Computed values

r2SCAN gives GeZrTi2O8 (space group P422, tetragonal) (in the unit cell of HfZrTi2O8) a mean nearest-neighbour distance of 1.939 Å and an average distance from the Ge site to its 8 nearest neighbors of 2.139 Å.
r²SCAN+D3(BJ) predicts that C6H3F3 (space group C2/c, monoclinic) (at a pressure of 6 GPa) has a largest H–ligand distance in the first coordination shell of 1.074 Å and a relative change in volume ΔV/V_0 of -21.56 %.
GFN1-xTB (tight binding) predicts that Ti3NiS6 (space group R-3) (-0.8% biaxial strain in the (0001) plane) (remark: doubtful: it relaxed to a cell whose proportions differ from the given one's by over 8%) has a strain energy per atom of 0.247 meV/atom and an average in-plane stress (σ_xx + σ_yy)/2 (tensile > 0) of -0.815 GPa.
r²SCAN+SOC gives MnIrCoAl (space group P4/nmm, tetragonal) a magnetic moment of 1.12 Bohr magnetons per atom.
LDA predicts that AgCuBi (space group I4/mmm, tetragonal) (-1.2% strain applied along the [100] axis) has an average DOS within approximately ±0.2 eV of the Fermi level of 0.413 states/eV per atom, a strain energy per atom of 0.531 meV/atom and an applied uniaxial stress (σ > 0 for tension) of -0.830 GPa.
MACE-MPA-0 (machine-learned potential) predicts that MnIr2Al3 (space group P4/mmm, tetragonal) ((110) biaxial strain, ε = -2.4%) has a strain energy per atom of 19.26 meV/atom and an average in-plane stress (σ_xx + σ_yy)/2 (tensile > 0) of -10.62 GPa.
HSE06 gives AgInTe2 (space group I-42d) a computed VBM–CBM gap of 0.99 eV. Measurements on AgInTe2 (I-42d) find a band gap of 0.97 eV (chalcopyrite, 300 K).
WC gives Al2S3 (space group I41md) an average electron effective mass of 0.45 m0.
PET-OMat-S (machine-learned potential) gives a sheet of WMoS3Se (remark: without LO-TO splitting) a highest-frequency Γ mode without LO–TO splitting of 429 cm-1.
PET-OMAD-S+D3(BJ) (machine-learned potential) gives Sc2BiSbO6 (space group R3) a volume per atom of 13.1 Å³ per atom.
LAK predicts that Nb3Co2NiSi3 (space group P3m1) has a computed VBM–CBM gap of 0.00 eV.
PET-MAD-S 1.6 (machine-learned potential) predicts that inverse spinel magnesium orthotitanate (space group Imma, orthorhombic) ((001) biaxial strain, ε = +3%) has a strain energy per atom of 12.39 meV/atom and an average in-plane stress (σ_xx + σ_yy)/2 (tensile > 0) of 6.059 GPa.
PBEsol gives Fe2Pd3Pt2Ni (space group Amm2) (-3% uniaxial strain along [010]) a volume per atom of 13.4 Å³ per atom.
PBEsol+U predicts that ZnAl2S2TeSe (space group P1, triclinic) has a harmonic average of the effective mass of holes over crystal directions of 0.893 m0.
LDA gives B5P3As2 (space group C2, monoclinic) (remark: doubtful: the result may owe much to the strain of another method's geometry) a computed smallest direct gap of 2.067 eV.
r2SCAN gives Ti3TaTl2C2 (space group P3m1) an a of 3.160 Å, a length of lattice vector c of 14.21 Å, a mass density of 10.23 g/cc, a mean nearest-neighbour distance of 2.359 Å, a shortest C–neighbor distance in the first coordination shell of 2.126 Å and a largest C–ligand distance in the first coordination shell of 2.190 Å.